{"formula": "quartz (silica)", "sg": "P3_221", "case": "F_{O}–C_{Si} center, net spin 1 μB at charge 0 and 0 μB at charge -1, in a metastable form at charge -1", "xc": "hybrid DFT (HSE06)", "remark": "it has rearranged away from the named sites; such energies were too low in their lab check", "vertical photoionization energy (electron release from charge -1) [eV]": 3.31, "vertical emission energy if radiative (hole capture at charge -1) [eV]": 4.51}
{"formula": "rutile GeO2", "sg": "P42/mnm", "case": "interstitial Pd", "xc": "G0W0 from r²SCAN + r²SCAN relaxation energies", "remark": "a lower state may be missing; less sure for a partly filled d or f shell; the host's gap may be too narrow; not converged with the cell's size; not checked against measurements", "transition level above valence band (+2/+1) [eV]": 2.76, "transition level above valence band (+1/0) [eV]": 3.25}